Computed values

Q: What does DD-RSH-CAM give for a Ru_Bi center in BiSbTe3 (P2/m) (alloy with an ordered atomic arrangement)?
A: The distance from the Ru atom to its nearest neighbour, Te (charge -1) is 2.67 Å and the displacement of the Ru atom from the lattice site (charge -1) is 0.31 Å.

Task: estimate the DFT-HSE06 result for a Ru_Bi center in α-Bi2Te3.
Answer: distance from the Ru atom to its nearest neighbour, Te (charge 0) 2.70 Å, displacement of the Ru atom from the lattice site (charge 0) 0.33 Å, distance from the Ru atom to its nearest neighbour, Te (charge -1) 2.68 Å and displacement of the Ru atom from the lattice site (charge -1) 0.31 Å